Formula	Symmetry	Case	Functional	Atomic volume [Å3/atom]
GePb2Si2C4Sn	P1	uniaxial [001] strain of -0.5%	r2SCAN	16